Within r²SCAN, Ta2PtNiCu2Al2 (P-4m2) is found to have a mean atomic volume of 14.2 A^3/atom. Ba2TeSeS2 (Pm) was studied in MACE-MPA-0+D3(BJ) (machine-learned potential), where its mean atomic volume equals 30.9 A^3/atom.